SrCaTi2O6 [Cmcm]
functional: DFT-HSE06
calculated maximum bandgap in the neighbourhood of the Fermi energy: 3.561 eV
calculated E_gap (HOMO-LUMO): 3.561 eV

AlInSb₂ [P3m1, no. 156], Zn atom occupying an In lattice site (Zn_In), 25% Zn substitution
functional: WC
calculated maximum bandgap in the neighbourhood of the Fermi energy: 0.390 eV
calculated E_gap (HOMO-LUMO): 0.000 eV